DFT results

Mo (molybdenum) [Im-3m, #229], tensile loading in the [110] direction, uniaxial stress state / DFT-r2SCAN / E_strain at tensile strain ε = 1%: 1.4 meV/atom / E_strain at tensile strain ε = 2.5%: 8.8 meV/atom / E_strain at tensile strain ε = 5%: 34.7 meV/atom / E_strain at tensile strain ε = 7.5%: 75.5 meV/atom / E_strain at tensile strain ε = 10%: 129.0 meV/atom / E_strain at tensile strain ε = 12.5%: 191.9 meV/atom
interstitial O in amorphous In-Ga-O with an In/Ga atomic ratio of 1/2, at a site where it rests at charge 0 as a peroxide ion, with O bonded to Ga at 1.82 Å, and O bonded to Ga at 1.81 Å, Ga at 2.22 Å / DFT-HSE06 (remark: a learned potential made the glass; not checked against measurements, and a related check on crystals missed; a single hole may be bound too weakly; one site in one model; includes a lasting rearrangement of the glass; a lower form of another sort isn't counted) / E_CBM - E(-1/0): 0.75 eV / E_CBM - E(-2/-1): 2.20 eV / E(-1/0) - E_VBM: 2.11 eV / E(-2/-1) - E_VBM: 0.66 eV
zinc-blende gallium(III) arsenide [F-43m, #216], Cr substitutional on Ga (CrGa), atoms exchanged with reservoirs of the pure elements / DFT-HSE06 (remark: a hybrid suits this metal reservoir poorly; not checked against measurements) / energy of defect formation with the Fermi level at the gap centre: 1.50 eV / most stable charge state with the Fermi level at midgap: -1 e / formation energy at the VBM for charge state +1: 1.47 eV / formation energy at the VBM for charge state 0: 1.55 eV / formation energy at the VBM for charge state -1: 2.18 eV
aqueous [Cu(C2F3O2)(H2O)3], distorted tetrahedral, singlet, ligand bound by 1 carboxyl O; ligand, in any protonation state: trifluoroacetate / B3LYP-D4/C-PCM with no outer waters / harmonic frequency of the highest-energy normal mode: 3836 1/cm
C on O's site in a stack of amorphous HfO2 between TiN(001) electrodes with 5.2 more O per nm², in the electrode's outer plane at interface 1, at a site bonded to 1 Hf + 1 Ti, 8.6×10¹³ per cm² / DFT-PBEsol (remark: one site in one model; the defect moves or rebonds away from this site; includes a wider rearrangement of the stack; not checked against measurements) / energy to form the defect with electrons exchanged at the electrode Fermi level and atoms with graphite and free O2 molecules: 5.39 eV
reaction Ir(Me-amd)(CO)2* → Ir(CO)2* + Me-amd* on Al/Ir-terminated IrAl(110), Me-amd: N,N'-dimethylacetamidinate / r²SCAN+rVV10//rev-vdW-DF2 (remark: the same calculation in rev-vdW-DF2 missed its lab check) / barrier height from the adsorbed reactant to the transition state: 0.18 eV / apparent activation energy relative to the gas-phase reactant: -3.31 eV
amorphous In-Ga-Zn oxide (In:Ga:Zn = 4:1:1), In atom (bonded to 6 O; 3.93 Å from the defect) at an O vacancy (charge 0; the missing O was bonded to 4 In; nearest metals In at 1.6 Å, In at 2.0 Å, In at 2.2 Å, In at 2.6 Å and Ga at 3.7 Å) / DFT-r2SCAN (remark: such values missed their lab check, which had only other elements; a learned potential made the glass; it may ionize in a larger cell) / ¹¹⁵In NMR quadrupolar coupling parameter C_Q: 290 MHz / quadrupolar asymmetry: 0.24
the gas-phase dissociative electron attachment e⁻ + FeF(CO)2 → Fe(CO)2 + F⁻ / r²SCAN-D4//ωB97X-D3(BJ) (remark: not checked against measurements; the double hybrid and the other functionals disagree; a ground state's spin is unsure) / thermochemical threshold at 0 K: 1.97 eV